Simulation summary

At the GGA-PBEsol level, U2Co3Si [P63/mmc] (+1.2% biaxial strain in the (0001) plane) shows an average DOS within approximately ±0.4 eV of the Fermi level of 1.601 states/eV per atom, a DOS spin polarization near E_F of 7.92 %, a max. atomic spin moment m_s of 0.297 Bohr magnetons, a strain energy per atom of 3.789 meV atom⁻¹ and an average in-plane stress (σ_xx + σ_yy)/2 (tensile > 0) of 3.928 GPa.

According to BEEF-vdW, Pt2PdNi4 [R3m, rhombohedral] (magnetic ordering: ferromagnetic) has an average DOS within approximately ±0.4 eV of the Fermi level of 1.409 states/eV per atom, a DOS spin polarization near E_F of -57.35 % and a max. atomic spin moment m_s of 0.804 Bohr magnetons.

According to r²SCAN, PtPd2Cu9 [P4/mmm, tetragonal] (uniaxial strain ε = -1% along [100]) has an average DOS within approximately ±0.4 eV of the Fermi level of 0.390 states/eV per atom, a strain energy per atom of 0.331 meV atom⁻¹ and a uniaxial stress (tension positive) of -0.853 GPa.

At the r²SCAN level, C12H12Cl4AuN2 [P-1, triclinic] (under 1 GPa) shows an average DOS within approximately ±0.4 eV of the Fermi level of 0.112 states/eV per atom.

At the LDA level, BiSb3S3 [R-3m, rhombohedral] (+2% (0001) biaxial strain) shows an average DOS within approximately ±0.4 eV of the Fermi level of 0.115 states/eV per atom.

According to r²SCAN, Ni3PdPt4Pb4 [I4mm, tetragonal] has an average DOS within approximately ±0.4 eV of the Fermi level of 0.742 states/eV per atom.

According to HSE06, FeIr2Al4 [I4/mmm, tetragonal] has an average DOS within approximately ±0.4 eV of the Fermi level of 0.184 states/eV per atom.

At the HSE06 level, Ti3VC2P2 [P-3m1, trigonal] (uniaxial strain ε = +2.4% along [0001]) shows an average DOS within approximately ±0.4 eV of the Fermi level of 0.342 states/eV per atom, a strain energy per atom of 6.928 meV atom⁻¹ and a uniaxial stress (tension positive) of 7.399 GPa.

According to r²SCAN, W2Mo2NbCrC6 [Cm] has an average DOS within approximately ±0.4 eV of the Fermi level of 0.332 states/eV per atom.

According to vdW-DF-C09, Pt2Ag5Au5 [Pmmm] (+2% uniaxial strain along [010]) has an average DOS within approximately ±0.4 eV of the Fermi level of 0.373 states/eV per atom.

According to HSE06, HfTi2Zn2Al2 [Cm, monoclinic] (Cm chemical order, 70% hetero-pairs) has an average DOS within approximately ±0.4 eV of the Fermi level of 0.541 states/eV per atom.

At the r²SCAN level, Pd2Au8InSn [P-1, triclinic] (-1.5% (001) biaxial strain) shows an average DOS within approximately ±0.4 eV of the Fermi level of 0.309 states/eV per atom and an average in-plane stress (σ_xx + σ_yy)/2 (tensile > 0) of -1.510 GPa.

According to LDA, Hg8S3Se4Te [P4/mmm, tetragonal] (remark: doubtful) has an average DOS within approximately ±0.4 eV of the Fermi level of 0.411 states/eV per atom.

According to r²SCAN, CoNiV2Sb4 [P312, trigonal] has an average DOS within approximately ±0.4 eV of the Fermi level of 0.714 states/eV per atom, a DOS spin polarization near E_F of 20.46 %, a max. atomic spin moment m_s of 2.360 Bohr magnetons and a ΔE relative to the P-3m1 configuration of -31.60 meV atom⁻¹.

At the GGA-PBEsol level, Y4BSeS2 [P2/m, monoclinic] shows an average DOS within approximately ±0.4 eV of the Fermi level of 0.313 states/eV per atom and a ΔE relative to the Cmmm configuration of 41.75 meV atom⁻¹.

According to r²SCAN, Sn8Ge3C5 [Pm, monoclinic] has an average DOS within approximately ±0.4 eV of the Fermi level of 0.262 states/eV per atom.